First-principles data

PET-OMat-S (machine-learned potential) gives intermetallic ScZrRuCo (P4mm) (+2.4% equibiaxial strain in (100), other strain components zero) an E(ε) − E(0) of 18.63 meV atom⁻¹ and an average of the two in-plane principal stresses (tension taken as positive) of 7.154 GPa.

r2SCAN predicts that Cd3Se2Te (P3m1) (+1.5% equibiaxial strain in (0001)) has an E(ε) − E(0) of 3.303 meV atom⁻¹ and an average of the two in-plane principal stresses (tension taken as positive) of 1.126 GPa.

GFN1-xTB (tight binding) gives β-Ga2O3 (C2/m) (-2.4% biaxial strain in the (100) plane) an E(ε) − E(0) of 6.585 meV atom⁻¹ and an average of the two in-plane principal stresses (tension taken as positive) of -4.088 GPa.

PET-MAD-S 1.6 (machine-learned potential) gives HfZr4 (Immm) (+2% biaxial strain in the (010) plane, other dimensions held) an E(ε) − E(0) of 12.06 meV atom⁻¹ and an average of the two in-plane principal stresses (tension taken as positive) of 4.031 GPa.

N12 predicts that the yttrium scandium nitride YScN2 (Pmmn) (-0.75% equibiaxial strain in (001)) has an E(ε) − E(0) of 2.014 meV atom⁻¹ and an average of the two in-plane principal stresses (tension taken as positive) of -3.186 GPa.

PET-OMAD-S (machine-learned potential) predicts that CsCl-type ruthenium monosilicide (Pm-3m) (+1.12% shear, axes [110] and [001]) has an E(ε) − E(0) of 0.443 meV atom⁻¹ and a tangential stress of 1.031 GPa.

PBEsol gives Al4NP2Sb (P-4m2) (-1.6% equibiaxial strain in (110)) an E(ε) − E(0) of 4.481 meV atom⁻¹ and an average of the two in-plane principal stresses (tension taken as positive) of -2.430 GPa.

r2SCAN gives the beryllium zinc telluride BeZn3Te4 (P-43m) (+1.5% equibiaxial strain in (111)) an E(ε) − E(0) of 4.203 meV atom⁻¹ and an average of the two in-plane principal stresses (tension taken as positive) of 1.618 GPa.